Q: What does PET-OMAD-S (machine-learned potential) give for Sr4Au4InAg3 in P1?
A: The transverse speed of sound in a polycrystal is 1.408 km/s and the elastic Debye temperature is 162.3 K.

Q: What does SevenNet-0 (machine-learned potential) give for Lu3CuAg2O6 in C2/m?
A: The transverse speed of sound in a polycrystal is 1.907 km/s and the elastic Debye temperature is 257.3 K.

Q: What does DFT (PBEsol) give for Al8Cu3Ir in P422?
A: The transverse speed of sound in a polycrystal is 2.868 km/s and the elastic Debye temperature is 390.0 K.

Q: What does DFT (PBEsol) give for CsKAgSb in Ama2?
A: The transverse speed of sound in a polycrystal is 1.198 km/s and the elastic Debye temperature is 120.0 K.

Task: estimate the DFT (PBEsol) result for Mg2Cd2ZnSe5 in Imm2.
Answer: transverse speed of sound in a polycrystal 1.900 km/s and elastic Debye temperature 214.5 K

Q: What does DFT (PBEsol) give for CoPt5Fe2 in I4/mmm?
A: The transverse speed of sound in a polycrystal is 2.545 km/s and the elastic Debye temperature is 352.9 K.

Task: estimate the DFT (PBEsol) result for Al4PAs2Sb in R3m.
Answer: transverse speed of sound in a polycrystal 3.219 km/s and elastic Debye temperature 371.4 K

Q: What does DFT-LDA give for CsHI2 in C2/c?
A: The transverse speed of sound in a polycrystal is 0.937 km/s and the elastic Debye temperature is 91.05 K.

Task: estimate the rev-vdW-DF2 result for GaBP2 in R3m.
Answer: transverse speed of sound in a polycrystal 4.598 km/s and elastic Debye temperature 600.6 K

Task: estimate the DFT (PBEsol) result for AgTlSnClF5 in P1.
Answer: transverse speed of sound in a polycrystal 1.033 km/s and elastic Debye temperature 126.1 K

Q: What does PET-OMat-S (machine-learned potential) give for CoNi3Te8 in R-3?
A: The transverse speed of sound in a polycrystal is 2.115 km/s and the elastic Debye temperature is 252.8 K.

Q: What does MACE-MPA-0 (machine-learned potential) give for NaSr2AcTe2Se2 in P2/m?
A: The transverse speed of sound in a polycrystal is 2.043 km/s and the elastic Debye temperature is 208.1 K.

Task: estimate the PET-OMat-S (machine-learned potential) result for Ta2TiMo9 in Immm.
Answer: transverse speed of sound in a polycrystal 2.784 km/s and elastic Debye temperature 368.3 K

Task: estimate the SevenNet-0 (machine-learned potential) result for GdY3O4F4 in Cm.
Answer: transverse speed of sound in a polycrystal 3.169 km/s and elastic Debye temperature 440.4 K

Task: estimate the DFT (PBEsol) result for TaPd2 in Cmcm.
Answer: transverse speed of sound in a polycrystal 2.056 km/s and elastic Debye temperature 277.1 K

Task: estimate the GFN1-xTB (tight binding) result for B5N4As in I-4.
Answer: transverse speed of sound in a polycrystal 7.647 km/s and elastic Debye temperature 1295 K

Q: What does r2SCAN meta-GGA give for Mo3Cu in Cmmm?
A: The transverse speed of sound in a polycrystal is 3.018 km/s and the elastic Debye temperature is 410.4 K.

Q: What does HSE06 hybrid DFT give for Co4RuWSi4 in Cmmm?
A: The transverse speed of sound in a polycrystal is 2.473 km/s and the elastic Debye temperature is 364.3 K.

Task: estimate the DFT (PBEsol) result for CuAgCd2Ga2Se6 in P1.
Answer: transverse speed of sound in a polycrystal 1.844 km/s and elastic Debye temperature 212.4 K

Q: What does r2SCAN meta-GGA give for Au3Cu2Ag in C2/m?
A: The transverse speed of sound in a polycrystal is 1.378 km/s and the elastic Debye temperature is 186.3 K.

Q: What does HSE06 hybrid DFT give for TaAgPd in Ama2?
A: The transverse speed of sound in a polycrystal is 1.746 km/s and the elastic Debye temperature is 232.3 K.

Task: estimate the SevenNet-0 (machine-learned potential) result for RbKLaYO4 in P2/m.
Answer: transverse speed of sound in a polycrystal 2.747 km/s and elastic Debye temperature 346.3 K

Task: estimate the DFT (PBEsol) result for HfGeO4 in Pmn21.
Answer: transverse speed of sound in a polycrystal 3.750 km/s and elastic Debye temperature 560.7 K

Task: estimate the PET-MAD-S 1.6 (machine-learned potential) result for K4Au4Se3S in Pm.
Answer: transverse speed of sound in a polycrystal 0.921 km/s and elastic Debye temperature 96.15 K

Q: What does DFT (PBEsol) give for InAl2NP2 in Imm2?
A: The transverse speed of sound in a polycrystal is 3.625 km/s and the elastic Debye temperature is 457.9 K.

Q: What does r2SCAN meta-GGA give for Sc2PS in P4/mmm?
A: The transverse speed of sound in a polycrystal is 4.627 km/s and the elastic Debye temperature is 578.1 K.

Task: estimate the DFT (PBEsol) result for MnReAl10 in Imm2.
Answer: transverse speed of sound in a polycrystal 3.790 km/s and elastic Debye temperature 515.3 K

Task: estimate the DFT (PBEsol) result for Sr2Ca2Mg2SbAsP2 in Cm.
Answer: transverse speed of sound in a polycrystal 2.953 km/s, elastic Debye temperature 328.4 K and hole mass (harmonic mean over directions) 0.366 m_e

Task: estimate the HSE06 hybrid DFT result for MoRh2 in Immm.
Answer: transverse speed of sound in a polycrystal 3.414 km/s and elastic Debye temperature 470.9 K

Task: estimate the PET-MAD-S 1.6+D3(BJ) (machine-learned potential) result for In4AsPBi2 in I-4.
Answer: transverse speed of sound in a polycrystal 1.872 km/s and elastic Debye temperature 197.0 K

Task: estimate the DFT (PBEsol) result for SnHfO3 in R3m.
Answer: transverse speed of sound in a polycrystal 2.588 km/s and elastic Debye temperature 356.1 K

Q: What does PET-OMat-S (machine-learned potential) give for Zn8Te7S in P3m1?
A: The transverse speed of sound in a polycrystal is 2.080 km/s and the elastic Debye temperature is 226.6 K.